DFT results

Hf₂TiSe₃Te₃, two-dimensional (2D) nanosheet, biaxial strain ε∥ = +0.5% / DFT (r2SCAN) / workfunction: 5.03 eV
FeCoO₄, two-dimensional (2D) nanosheet / DFT (PBE) / workfunction: 7.51 eV
VAsBr, two-dimensional (2D) nanosheet / DFT (PBEsol) (remark: doubtful) / workfunction: 4.07 eV
GaSb, two-dimensional (2D) nanosheet / DFT (PBE) (remark: doubtful) / workfunction: 5.01 eV
MoReTe₄, two-dimensional (2D) nanosheet / DFT (PBE) / workfunction: 4.40 eV
TiSnSe₄, two-dimensional (2D) nanosheet, biaxial strain ε∥ = -1.5% / DFT (PBE) / workfunction: 5.67 eV
TiSTe, two-dimensional (2D) nanosheet / rSCAN / workfunction: 5.15 eV
NbMoS4, sheet, +2% biaxial strain in its plane / DFT (PBE) / workfunction: 6.05 eV
CaGeSe₃, two-dimensional (2D) nanosheet / DFT (LDA) (remark: doubtful) / workfunction: 6.80 eV
Re₂S₃Se, two-dimensional (2D) nanosheet / DFT (r2SCAN) (remark: doubtful) / workfunction: 4.75 eV
LaBr₂, two-dimensional (2D) nanosheet, biaxial strain ε∥ = +4% / DFT (PBEsol) / workfunction: 3.94 eV
MnZrPTe₂, two-dimensional (2D) nanosheet / DFT (PBEsol) (remark: doubtful) / workfunction: 4.57 eV
V₂S₃Se, two-dimensional (2D) nanosheet / DFT (LDA) (remark: doubtful) / workfunction: 5.95 eV
SnCuO₂, two-dimensional (2D) nanosheet / revPBE+D3(BJ)+U (remark: doubtful) / workfunction: 5.10 eV
FeSe, two-dimensional (2D) nanosheet / DFT (r2SCAN) (remark: doubtful) / workfunction: 4.53 eV
MnC2N2S2, sheet, on the lattice of CoC2N2S2 / DFT (LDA) / workfunction: 4.85 eV